{"compound": "delta-WN", "space_group": "#187", "system": "uniaxial strain ∥ [11-20]: +0.75%", "method": "MACE-MPA-0 (machine-learned potential)", "energy relative to the unstrained cell [meV/atom]": 0.928, "uniaxial stress, positive in tension [GPa]": 4.003}
{"compound": "cubic perovskite KNbO3", "system": "under biaxial strain of +1% in the (001) plane", "method": "MACE-MPA-0 (machine-learned potential)", "energy relative to the unstrained cell [meV/atom]": 3.044, "mean in-plane stress, positive in tension [GPa]": 3.572}